First-principles data

| crystal | space group | case | method | e²qQ/h for ⁶⁹Ga [MHz] | quadrupolar asymmetry parameter η_Q | spin-up minus spin-down electron count in the atom's Voronoi cell [electrons] | PAW-sphere s spin population of the atom [electrons] | p-projected spin magnetization within the atom's PAW sphere [electrons] |
|---|---|---|---|---|---|---|---|---|
| wurtzite GaN | P63mc | B on Ga's site next to Mn on Ga's site, charge +1, spin 3/2, about C1 symmetry, nucleus: Ga with 4 N at 1.93 to 2.00 Å, 3.11 Å from the atom with the most spin | HSE06 hybrid DFT | 15.2 | 0.54 | 0.008 | 0.003 | 0.006 |